Calculated properties

Task: estimate the a mean-field microkinetic model on RPBE//rev-vdW-DF2 (worse than guessing on published processes) result for thermal ALD of Mo on Mo(110) from Mo(C6H6)(CO)3, then NH3, then H2 (doses: 10 Pa for 2 s then 100 Pa for 10 s then 100 Pa for 10 s, with 5 s purges) (remark: this model missed its lab check; the model has no sink for the precursor's carbon, so any that stays limits growth; unlimited, CVD-like growth from an endless supply of gas, with solid C favoured).
Answer: net Mo gain per ALD cycle at a substrate temperature of 100 °C 0.57 atoms/nm²